crystal & symmetry & system & functional & remark & result \\
\hline
Nb₂WMoS₈ & Pmm2 & - & rev-vdW-DF2 & - & near-Fermi-level density of states (DOS, window half-width ≈ 0.4 eV) 0.524 states/eV per atom \\
anti-CdI2-type disilver fluoride & - & point defect Fᵢ×, 27-atom cell & r2SCAN meta-GGA & - & near-Fermi-level density of states (DOS, window half-width ≈ 0.4 eV) 0.106 states/eV per atom \\
ε-FeSi-type nickel monosilicide & - & point defect Pt_Ni, 1 in 16 & optB86b-vdW & - & near-Fermi-level density of states (DOS, window half-width ≈ 0.4 eV) 0.368 states/eV per atom \\
Heusler LiPd2Ge & Fm-3m & neutral Pd vacancy, 32-atom cell & DFT (PBEsol) & - & near-Fermi-level density of states (DOS, window half-width ≈ 0.4 eV) 0.403 states/eV per atom \\
Ba2NaOsO6 & Fm-3m & Zr substituting for Ba, 1 in 8 & DFT (PBE) & doubtful & near-Fermi-level density of states (DOS, window half-width ≈ 0.4 eV) 0.405 states/eV per atom; spin polarisation near the Fermi level 67.14 %; net spin magnetic moment per cell 5.988 μ_B; largest on-site spin moment 0.761 μ_B \\
Y₃Ti₃Al₂C₂ & Cmm2 & point defect Zn_Al (12-fold site), 1 in 6 & DFT (PBE) & - & near-Fermi-level density of states (DOS, window half-width ≈ 0.4 eV) 0.664 states/eV per atom \\
Mo₆RuNi & Pm3̄ & point defect Pt_Ni, 1 in 4 & DFT-LDA & - & near-Fermi-level density of states (DOS, window half-width ≈ 0.4 eV) 1.092 states/eV per atom \\
copper(II) ferrite & Fd3̄m & - & PBE+U & - & near-Fermi-level density of states (DOS, window half-width ≈ 0.4 eV) 0.415 states/eV per atom; spin polarisation near the Fermi level 99.44 %; largest on-site spin moment 4.088 μ_B \\
B1 hafnium monocarbide & - & - & DFT (PBE) & doubtful & near-Fermi-level density of states (DOS, window half-width ≈ 0.4 eV) 0.137 states/eV per atom \\
NiAs-type PtSn & P6₃/mmc & point defect Ag_Pt, 25% Ag & TPSS & - & near-Fermi-level density of states (DOS, window half-width ≈ 0.4 eV) 0.423 states/eV per atom \\
Nb2WCN2 & P3m1 & neutral O interstitial, 24-atom cell & RPBE & - & near-Fermi-level density of states (DOS, window half-width ≈ 0.4 eV) 0.191 states/eV per atom \\
Sn₂S₃Te & P3m1 & point defect Cl_S (site 2 of 3), 1 in 12 & optB88-vdW & - & near-Fermi-level density of states (DOS, window half-width ≈ 0.4 eV) 0.442 states/eV per atom \\
FeIrMn₂ & Fm3̄m & point defect V_Ir×, 32-atom cell & DFT (PBE) & - & near-Fermi-level density of states (DOS, window half-width ≈ 0.4 eV) 1.052 states/eV per atom; spin polarisation near the Fermi level 72.88 %; net spin magnetic moment per cell 53.63 μ_B; largest on-site spin moment 2.954 μ_B \\
Mn₃SnN & R3̄m & point defect P_N, 1 in 6 & DFT (PBE) & - & near-Fermi-level density of states (DOS, window half-width ≈ 0.4 eV) 0.677 states/eV per atom; net spin magnetic moment per cell 0.000 μ_B; largest on-site spin moment 2.354 μ_B \\
TaNb5As6 & P-6m2 & neutral Nb vacancy (site 2 of 3), 36-atom cell & WC & - & near-Fermi-level density of states (DOS, window half-width ≈ 0.4 eV) 0.563 states/eV per atom \\
rocksalt tin antimonide & - & point defect Ga_Sb, 1 in 16 & DFT (PBEsol) & - & near-Fermi-level density of states (DOS, window half-width ≈ 0.4 eV) 0.482 states/eV per atom \\